Simulation summary

## hydroxylated wurtzite ZnO(0001), with 5.6 bridging OH per nm², reaction O-H* + InCl3 → O-InCl2* + HCl (first ligand exchange), 1.08 nm² cell
transition-state theory on RPBE//r²SCAN+rVV10 results
remark: r2SCAN+rVV10 missed its lab check on barriers; the polar slab has an unscreened field; the saddle may be that of another motion
log10 of the rate constant of crossing the barrier from an intermediate in s⁻¹, 100 °C: -11.9
log10 of the rate constant of crossing the barrier from an intermediate in s⁻¹, 200 °C: -6.2
log10 of the rate constant of crossing the barrier from an intermediate in s⁻¹, 300 °C: -2.4
log10 of the rate constant of crossing the barrier from an intermediate in s⁻¹, 400 °C: 0.2

## α-quartz SiO2 in P3221, Ge on Si's site next to interstitial Na, net spin 1 μB at charge 0 and 0 μB at charge -1, in a metastable form at charge 0
r²SCAN + one-dimensional multiphonon theory with HSE06 coupling results
remark: it has rearranged away from the named sites; one charge is never the lowest (negative U); such values missed their lab check badly, and real capture can be far faster
electron capture cross-section σ_n at room temperature via direct multiphonon emission, defect charge q = 0 before capture: 7.9e-21 cm²

## elementary step CH₃C(O)O* + O* → CH₂C(O)O* + OH* on Pt(111)
RPBE//rev-vdW-DF2 results
remark: not checked against measurements
reaction energy E_rxn, non-interacting separate adsorbates: 0.94 eV

## Al_Si near the SiO₂/Al₀.₂₅Ga₀.₇₅N polar-face interfaces, a-SiO₂, 1.7 Å from interface 1 on metal-polar Al₀.₂₅Ga₀.₇₅N(0001), site with 4 O neighbours
DFT-HSE06 results
remark: one site in one model
net spin moment of the cell at charge 0: 1 μ_B
shortest interatomic distance from the Al atom to a bonded neighbour, O, charge state 0: 1.696 Å
partial charge of the aluminum atom from intrinsic atomic orbitals, charge state 0: 1.39 e
maximum Hirshfeld spin moment on a single atom (O), charge state 0: 0.61 μ_B

## near-interface Nb_Hf in an a-HfO₂/a-SiO₂ stack, interface 2, depth 0.2 Å into a-HfO₂, 7 oxygen neighbors
DFT-r2SCAN results
remark: one site in one model; the glass itself may hold the carrier; includes a wider rearrangement of the stack; not converged with the cell's size; the same calculation in HSE06 missed its lab check
-1/-3 CTL referenced to the VBM of amorphous HfO₂: 3.57 eV

## amorphous indium-gallium oxide (3:1 In:Ga), O atom (bonded to 4 In; 3.62 Å from the defect) at interstitial H (charge -1; as a hydroxyl; nearest metals In at 2.6 Å, In at 2.6 Å, In at 2.7 Å, In at 2.7 Å and In at 3.1 Å)
DFT-r2SCAN results
remark: such values missed their lab check; a learned potential made the glass; metals trap two of the electrons, and in HSE06 such forms are almost never as stable as charge +1; includes a lasting rearrangement of the glass
¹⁷O quadrupole coupling constant (C_Q): 1.97 MHz
asymmetry parameter η of the electric field gradient tensor: 0.58

## amorphous oxide with a metal composition of In:Ga:Zn = 1:3:6, O atom (bonded to 2 In and 1 Zn; 1.66 Å from the defect) at interstitial H (charge +1; as a hydroxyl; nearest metals Zn at 2.3 Å, Zn at 2.4 Å, Zn at 2.8 Å, Zn at 2.9 Å and In at 2.9 Å)
LAK on r²SCAN geometries results
remark: such values missed their lab check; a learned potential made the glass
¹⁷O quadrupole coupling constant (C_Q): 2.69 MHz

## amorphous gallium-zinc oxide (1:1 Ga:Zn), O atom (neighbours Ga at 1.92 Å (which has 4 O), Ga at 1.94 Å (4 O), Ga at 2.02 Å (4 O), Zn at 2.05 Å (4 O); 3.96 Å from the defect) at an O vacancy (charge +2; the missing O was bonded to 2 Ga and 1 Zn; nearest metals Ga at 2.0 Å, Ga at 2.1 Å, Zn at 2.5 Å, Ga at 3.3 Å and Ga at 3.4 Å)
r²SCAN with a full core hole results
remark: such values missed their lab check; a learned potential made the glass
defect-induced shift of the same atom's O K-edge onset: 0.75 eV
O K-edge NEXAFS centroid shift referenced to the same atom without the defect: 0.01 eV

## p(2×1)-O/Mo(110) (0.5 ML, threefold hollow), Cl atom (in Cl4Ta; bonded to Ta, and to Mo of the surface) of reacted TaCl5 (split into Cl4Ta (on Mo and O) and Cl (on Mo)), adsorbate coverage of 0.89 per nm²
r²SCAN ΔSCF on r²SCAN+rVV10 geometries results
remark: not checked against measurements; other products may be lower
ΔE_B(Cl 2p3/2) + Φ(adsorbate-free surface), relative to the average over 5 Cl bonded to Ta in gaseous TaCl₅: -1.93 eV
initial-state part of the Cl 2p3/2 shift (relative to Cl bonded to Ta in gaseous TaCl5, a mean over 5 such atoms, after adding the adsorbate-free surface's work function): 0.38 eV
final-state (screening) part of the Cl 2p3/2 shift (relative to Cl bonded to Ta in gaseous TaCl5, a mean over 5 such atoms, after adding the adsorbate-free surface's work function): -2.31 eV

## wurtzite AlN, Ag at the Al position, q = +1, S = 3/2, approximately C_3v symmetry
DD-PBE0 on HSE06 geometries results
spin population summed over all Ag atoms: 0.56 electrons
spin population summed over all Al atoms: 0.04 electrons
spin population summed over all N atoms: 2.39 electrons

## wurtzite GaN in P6₃mc, Sn at the Ga position paired with Ca at the Ga position, charge-state-specific ground-state geometry
DFT-HSE06 results
remark: not checked against measurements
lowest eigenvalue of the elastic dipole tensor in charge state 0 (positive for lattice expansion): 17.4 eV
intermediate principal elastic dipole component, charge 0 (sign convention: positive = expansive): 23.1 eV
maximum eigenvalue of the elastic dipole tensor P_ij for q = 0 (positive = expansive): 23.4 eV

## reaction Ru(C6H6)(tmm)* → Ru(cyclo[CCHCHCHCHCH])(tmm)* + H* on Ru(0001) precovered with 10.1 O per nm², 1.59 nm² cell, tmm: trimethylenemethane
optB88-vdW//rev-vdW-DF2 results
remark: the same calculation in rev-vdW-DF2 missed its lab check on clean surfaces' barriers; any barrier to entering the layer is left out
E_a,app (from the gas-phase reactant): -0.20 eV

## gas-phase dissociative electron attachment e⁻ + Co(NH2)(iPr-amd) → Co(NH2) + iPr-amd⁻, iPr-amd: N,N'-diisopropylacetamidinato
r²SCAN-D4//ωB97X-D3(BJ) results
remark: not checked against measurements
thermodynamic energy threshold E_thr at 0 K: 2.10 eV

## platinum interstitial in amorphous Si₃N₄, in the +1 charge state, mean over the most stable site of each cell
DFT-r2SCAN results
remark: this method missed its lab check; a learned potential made the glass; the guest binds to a flaw of the glass in some cells
separation of the platinum atom from its closest neighbor: 2.05 Å

## ferroelectric Pca2_1 Hf₀.₅Zr₀.₅O₂(001) film sandwiched between Mo(110) electrodes under short-circuit conditions, 8 cation planes thick, ordered alloy, bcc Mo strained to fit the film, single domain, polarization counted from cubic fluorite, with In in place of all the outermost cations and 1/2 O removed for each outermost cation at its top interface
PBEsol with a finer k-mesh on r²SCAN+rVV10 geometries results
remark: not checked against measurements; an interface reacted
energy per unit area for upward polarization relative to downward: -1.18 J/m2

## amorphous indium-zinc oxide (1:2 In:Zn), O atom (neighbours Zn at 1.96 Å (which has 5 O), Zn at 1.97 Å (4 O), In at 2.13 Å (6 O), In at 2.25 Å (6 O)), defect-free quenched configuration #5
DFT-r2SCAN results
remark: not checked against measurements; a learned potential made the glass
initial-state O 1s core-level shift (CLS) from the mean O binding energy in the defect-free film: -0.57 eV

## step cyclo[CH₂CH₂CH₂CH₂CH₂CH₂]* → cyclo[CH₂CH₂CH₂CH₂CH₂CH]* + H* on silicon-terminated C49-TiSi₂(021) (axes a < c < b)
RPBE//rev-vdW-DF2 results
E_a,app (from the gas-phase reactant): 2.02 eV

## the aqueous conversion of [GaF3(OH)(H2O)]⁻ (trigonal bipyramidal, singlet) to [GaF3(OH)(H2O)2]⁻ (octahedral, singlet), balanced by liquid water
LC-ωPBE-D3(BJ)/SMD//B3LYP-D4 with no outer waters results
remark: not checked against measurements
standard ΔG at 25 °C: 29.3 kJ/mol

## clean Co(0001), ordered monolayer of the thiol C12H10S (R-SH → RS* + ½ H2, R = biphenyl-4-yl), 3.81 × 10¹⁴ molecules/cm², 2 per cell
r²SCAN+rVV10 on rev-vdW-DF2 geometries results
remark: not checked against measurements; uncertain by about 0.2 μB
coating-induced spin moment change of the ferromagnetic slab: 0.0 μB per molecule

## OH(ad) on an Ir(111) slab preloaded with 1.9 acac ligands per nm², 1.61 nm² cell, acac: acetylacetonate
rev-vdW-DF2 results
net Bader charge of the adsorbate: -0.44 e
change in work function due to adsorption: 0.08 eV
top harmonic vibrational frequency of the adsorbed species: 3553 cm⁻¹

## beta-Ga₂O₃, S at the O position paired with Mg at the Ga position, charge +3, on the O site with 3 Ga at 1.84 to 1.94 Å and the Ga site with 6 O at 1.94 to 2.07 Å, atom: Mg with 5 O at 1.93 to 2.20 Å and 1 S at 2.50 Å, part of the defect
r²SCAN ΔSCF results
remark: such values missed their lab check, which had only other elements; the frozen core may make Mg's shifts 10 to 20% too large
Mg 2p BE shift referenced to the magnesium-on-gallium defect with charge -1: 2.09 eV
initial-state contribution to the Mg 2p core-level shift relative to substitutional Mg on the Ga site in charge state -1: 2.17 eV
final-state component of the Mg 2p CLS (vs. Mg_Ga with q = -1): -0.08 eV

## defect complex of an oxygen vacancy and an added hydrogen atom near the a-Al₂O₃/a-SiO₂ heterointerface, a-Al₂O₃ side of interface 1, d = 2.6 Å
DFT-HSE06 results
remark: one site in one model; includes a wider rearrangement of the stack; a lower structure may be missing; the passivant doesn't stay bonded at the defect; its depth differs with its charge; not checked against measurements
reaction energy of passivation with H₂ as the atomic reservoir, E_F at midgap of amorphous Al₂O₃ (negative if exothermic): 0.13 eV

## rutile GeO₂, Si at the Ge position paired with Ga at the Ge position, charge +1, spin 1, about Cs symmetry, nucleus: O with 2 Ge at 1.86 to 1.87 Å and 1 Ga at 1.93 Å, 2.7 Å from the atom with the most spin, mean of 2 alike
r²SCAN on HSE06 geometries results
remark: in a test radical the isotropic part was over 25% off the all-electron value
isotropic ¹⁷O HFCC: -1.43 MHz
uniaxial hyperfine constant b of the oxygen-17 nucleus (A∥ = a + 2b): -2.91 MHz

## [Hg(C₃H₂O₄)(OH)(H₂O)₂]⁻ in aqueous solution, seesaw, singlet, ligand bound by 1 carboxyl O; ligand, in any protonation state: malonate
ωB97M-V/SMD//B3LYP-D4 with 12 explicit outer waters results
remark: a structure keeps a stray imaginary mode
total charge on the outer waters from IAO population analysis: -0.31 e

## bare α-Al2O3(0001), Cl atom (bonded to W; Cl-W 2.29 Å) of intact adsorbed WOCl4, coverage 0.73 per nm²
r²SCAN ΔSCF on r²SCAN+rVV10 geometries results
remark: its lab check passed, but had no case like this; partly dissociated, with a bond stretched by over 18%; at best metastable, as a reacted form is lower; a bond of the surface opens; less sure, as electrons probably drifted into a level that the hole pulls down
BE(Cl 2p3/2) relative to E_vac of the surface prior to adsorption (single-line experimental calibration): 204.42 eV

## polar orthorhombic HfO₂ in Pca2₁, N at the O position paired with F at the O position, charge -1, spin 1/2, on the O site with 3 Hf at a mean 2.10 Å and the O site with 4 Hf at a mean 2.18 Å, about C1 symmetry, nucleus: Hf with 6 O at 2.07 to 2.42 Å and 1 F at 2.15 Å, with the most spin
DFT-HSE06 results
remark: hardly checked against measurements for such a metal; this charge is never the stable one; the electron may be partly the host's own; the orbital term is left out, and may be large; the isotropic part lacks core polarization
smallest-magnitude principal value of the ¹⁷⁷Hf hyperfine tensor: 3.38 MHz
¹⁷⁷Hf HFC principal value A_ii (second largest in magnitude): -11.5 MHz
¹⁷⁷Hf A-tensor eigenvalue of largest magnitude: -21.0 MHz

## zircon-type ZrSiO₄, interstitial H paired with an O monovacancy, charge -3, atom: Si with 3 O at 1.74 to 1.77 Å and 1 H at 1.76 Å, 1.3 Å from the defect
r²SCAN ΔSCF results
remark: such values missed their lab check; the frozen core may make Si's shifts 10 to 20% too large
Si 2p BE shift vs. pristine crystal: -2.92 eV
Si 2p BE shift due to initial-state effects, relative to the perfect lattice: -2.03 eV
core-hole screening component of the silicon 2p XPS chemical shift vs. the defect-free crystal: -0.89 eV

## aqueous equilibrium [TaO(OH)₄(H₂O)]⁻ + C₂H₅NO₂ ⇌ [TaO(C₂H₄NO₂)(OH)₃]⁻ + 2 H₂O, ligand, in any protonation state: acetohydroxamate
LC-ωPBE-D3(BJ)/SMD//B3LYP-D4 with no outer waters results
remark: not checked against measurements, and ωB97M-V/SMD's mean absolute error on binding constants is 9.3 log units
common logarithm of the reaction equilibrium constant at 25 °C: 8.9

## amorphous gallium-zinc oxide (1:2 Ga:Zn), Zn atom (with a share of the trapped electrons; neighbours O at 1.96, 2.01 and 2.16 Å; nearest metal Ga at 2.61 Å; 1.9 Å from the defect) at an O vacancy holding one H (charge -1; as H on metal; the missing O was bonded to 1 Ga and 3 Zn; nearest metals Ga at 1.7 Å, Zn at 1.9 Å, Zn at 2.1 Å, Zn at 2.3 Å and Ga at 3.5 Å)
LAK on r²SCAN geometries results
remark: such values missed their lab check; a learned potential made the glass; metals trap two of the electrons, and in HSE06 such forms are almost never as stable as charge +1
⁶⁷Zn NQCC (C_Q): 19.5 MHz
asymmetry parameter η of the electric field gradient tensor: 0.51

## zinc-blende AlAs, As monovacancy paired with Te at the As position, charge-state-specific ground-state geometry
DFT-r2SCAN results
remark: the pair may not be bound; not checked against measurements
V_rel (q = +2, E_F = VBM): 3.6 Å³
relaxation volume for q = +2, E_F at the CBM: -2.7 Å³
lowest (most negative or least positive) strain derivative of the formation energy among defect orientations, (001) biaxial tension, charge state +2, Fermi level at the valence band maximum: -37 meV/%
largest (most positive) strain derivative of the formation energy among defect orientations, (001) biaxial tension, charge state +2, Fermi level at the valence band maximum: 19 meV/%
strain derivative of the defect formation energy for uniaxial stress along [110] (tensile strain positive), charge state +2, E_F at the VBM, minimum over defect orientations: -30 meV/%
maximum strain derivative of the defect formation energy over orientations, uniaxial tension along [110], charge state +2, Fermi level at the VBM: 49 meV/%

## bilayer of BiTeI (I-Bi-Te from the bottom) on BiTeI (Te-Bi-I from the bottom) sliding from AbC AbC to AbC BcA stacking, stacking written from the bottom layer up, anion sites capitalized
DFT (LDA) results
remark: not checked against measurements; the LDA lacks long-range dispersion
interlayer binding energy for AbC AbC stacking: 9.69 meV Å⁻²

## TiSi in Pnma, disorder due to antisite defects, chemical long-range order 0.75 (1 ordered, 0 random), spin-polarized from a ferromagnetic start
DFT-PBEsol results
remark: the lattice partly rebuilt itself on relaxing; a cell changed shape, which a film might not allow; relaxed without spin
rough proportion of the projected density of states (PDOS) at the Fermi energy due to titanium: 93 %
rough proportion of the projected density of states (PDOS) at the Fermi energy due to silicon: 7 %